{"compound": "clean GaAs(001)-β2(2×4)", "system": "neutral C atom on As's site, 2.55 nm² cell", "method": "r2SCAN+rVV10", "remark": "a carrier lies partly on the slab's underside", "mean length of the C atom's bonds to the host (in the top atomic layer) [Å]": 1.96, "mean length of the C atom's bonds to the host (in the third atomic layer (a fourfold site)) [Å]": 2.00, "mean length of the C atom's bonds to the host (in the third atomic layer (a threefold site next to one anion)) [Å]": 1.97, "mean length of the C atom's bonds to the host (in the fifth atomic layer) [Å]": 2.02, "mean length of the C atom's bonds to the host (in the seventh atomic layer) [Å]": 2.03}
{"compound": "clean mixed-dimer InP(001)-(2×4) surface", "system": "neutral C atom on P's site, 2.77 nm² cell", "method": "r2SCAN+rVV10", "remark": "a carrier lies partly on the slab's underside", "mean length of the C atom's bonds to the host (in the third atomic layer) [Å]": 2.22, "mean length of the C atom's bonds to the host (in the fifth atomic layer) [Å]": 2.21, "mean length of the C atom's bonds to the host (in the seventh atomic layer) [Å]": 2.21}